Crystal, Symmetry, Theory, Remark, Result
Zn₅Pt₂Ba, Immm, r²SCAN, -, barium 5p occupation number per atom 6.0; DOS-weighted average of E − E_F over occupied Ba 5p states -13.89 eV; platinum 5d occupation number per atom 9.4; DOS-weighted average of E − E_F over occupied Pt 5d states -3.56 eV; zinc 3d occupation number per atom 10; DOS-weighted average of E − E_F over occupied Zn 3d states -7.40 eV
Ba₂BN₂Br, R-3m, HSE06, -, calculated smallest direct gap 4.06 eV; calculated fundamental gap including spin–orbit effects 3.34 eV
Sn₃ZnNi₄La₂, P-4m2, r²SCAN, -, orbital-resolved DOS at E_F for La 5d (eV⁻¹ per La atom) 0.82; orbital-resolved DOS at E_F for La 4f (eV⁻¹ per La atom) 0.082; orbital-resolved DOS at E_F for Ni 3d (eV⁻¹ per Ni atom) 0.66; orbital-resolved DOS at E_F for Zn 3d (eV⁻¹ per Zn atom) 0.011; orbital-resolved DOS at E_F for Sn 5s (eV⁻¹ per Sn atom) 0.035; orbital-resolved DOS at E_F for Sn 5p (eV⁻¹ per Sn atom) 0.49
TaAgS₂, P6₃/mmc, HSE06, -, calculated VBM–CBM gap 0.00 eV
CaCu2Ge2, I4/mmm, r²SCAN, -, bare conduction-electron plasma energy E_p 5.99 eV; minimum unscreened plasma energy over polarizations 5.47 eV; lowest volume plasmon energy E_p 15.23 eV; opaque-surface solar absorptance α_sol 43 %; T_lum (film thickness 10 nm) 42 %; bandwidth of hyperbolic dispersion 0.00 eV
Mn₆LaGe₆, Immm, r²SCAN, -, magnetization M 0.00 μ_B/atom
AgCeRaSe₃, Cmcm, r2SCAN+rVV10, -, d_NN(Ag–Se) 2.63 Å; d_NN(Ce–Se) 2.96 Å; d_NN(Ra–Se) 3.32 Å
SnInZnSe₄, Imma, r2SCAN+rVV10, -, imaginary dielectric function ε_2 (interband only) at 3 eV 8.0; imaginary dielectric function ε_2 (interband only) at 5 eV 12
VPbTlO₅, C2/c, r²SCAN, -, formation energy relative to the convex hull 0.0 meV/atom; cohesive energy 4.73 eV/atom; calculated density 7.50 g/cc; SOC-corrected formation energy -1.700 eV/atom
Rb₂CsAs₂, C2/m, HSE06, -, calculated smallest direct gap 0.12 eV
InAl4Te7, Pmn21, r2SCAN+rVV10 shifted to the HSE06 gap, -, static index of refraction (electronic only) 3.07; ε_∞ 9.43; RI at 589 nm 2.65; long-wavelength birefringence 0.035; birefringence (λ = 589 nm) 0.270; lowest photon energy with direct absorption coefficient α_dir ≥ 1 μm⁻¹ 0.61 eV
Cr₃Mn₃Sb₂O₁₆, Cm, r2SCAN+U, -, "manganese 3d occupation number per atom 4.8; manganese 3d band centre (filled states only, valence band top at zero) -4.66 eV; chromium 3d occupation number per atom 4.0; chromium 3d band centre (filled states only, valence band top at zero) -2.62 eV; antimony 5s occupation number per atom 0.7; antimony 5s band centre (filled states only, valence band top at zero) -8.91 eV"
HfSiAs, P4/nmm, r²SCAN, -, density of electronic states at ε_F 0.30 per eV per atom
AgNi₄La₂Si₃, P-4m2, r²SCAN, "metallic, and in good metals electrons carry most of the heat", Pugh's ratio B/G 3.18; speed of sound (longitudinal) 5.04 km s⁻¹; S-wave velocity V_S 2.37 km s⁻¹; Debye sound velocity v_D 2.67 km s⁻¹; θ_D 311 K; minimum lattice thermal conductivity κ_min 0.83 W m⁻¹ K⁻¹
Tl₂KRb₃Br₆, C2/m, r2SCAN+rVV10, -, d_NN(K–Br) 3.29 Å; d_NN(Tl–Br) 3.33 Å; d_NN(Rb–Br) 3.39 Å
Zn₅Pd₂Ba, Immm, r²SCAN, -, calculated VBM–CBM gap 0.00 eV